First-principles data

[rVV10] ordered Sn₀.₇₅Ge₀.₂₅Se₂ (space group P2/m): average distance d_avg from Sn to the 6 nearest atoms = 2.775 Å